Computed values

crystal & space group & case & theory & remark & result \\
\hline
MnV2S6 & C2/m & - & r²SCAN+D3(BJ) & doubtful & net moment 0.08 μB/atom \\
barium iron niobate & P4/mmm & P4/mmm order with 33% unlike pairs & PET-OMat-S (machine-learned potential) & - & energy relative to the Fm-3m order 30.34 meV/atom \\
SnPbSSe & Pmmn & - & PET-OMat-S (machine-learned potential) & without LO-TO splitting & top optical phonon 183 cm-1 \\
C₆H₇NSe₃ & P2₁/m & - & DFT-r2SCAN & doubtful: it includes the strain energy of another functional's geometry & energy of formation 0.07 eV/atom \\
Hf2CoNiSi2Ge2 & Pm & Pm order with 75% unlike pairs & DFT-HSE06 & - & density of states within about 0.4 eV of the Fermi level 0.303 states/eV per atom \\
B₃AlNAs₃ & P3m1 & - & DFT-HSE06 & - & energy of formation 0.29 eV/atom \\
V₂Sn₂S₇Se & P3m1 & - & DFT (LDA) & - & density of states within about 0.4 eV of the Fermi level 0.426 states/eV per atom; spin polarisation near the Fermi level 69.56 %; largest spin moment on one atom 1.070 μB \\
Ba₃Zn₂Ge₂ & Immm & - & DFT-PBEsol & - & volume 29.6 Å³/atom \\
Mn2FePdNi2 & P3m1 & - & SOGGA & - & energy of formation 0.11 eV/atom \\
Co₆CuAu & P2/m & - & PBEsol+DMFT & - & largest lasting moment of a d shell in the paramagnet 1.161 μB; largest instantaneous moment of a d shell 1.723 μB; mass enhancement of the quasiparticles 3.100 \\
Ti2W2CoPt3Si8 & C2/m & at 16 GPa & DFT-PBEsol & - & volume 12.6 Å³/atom \\
C₁₄H₃₀Cl₂N₄O₈ & P1 & at 2 GPa & PBEsol+D3(BJ) & - & theoretical smallest direct gap 4.888 eV \\
B3 beryllium telluride & - & +2.4% uniaxial strain along [110], other dimensions held & DFT-HSE06 & - & mean electron mass 0.35 m_e \\
MgCdZn4O6 & P3 & +1.5% biaxial strain in the (0001) plane & GW (G0W0@r²SCAN) & - & theoretical band gap 2.52 eV \\
CsRb2ReO4 & P-421m & - & SevenNet-0 (machine-learned potential) & - & energy of formation -1.58 eV/atom \\
SrTeF₆ & C2/m & - & SCAN+rVV10 & - & theoretical band gap 4.73 eV \\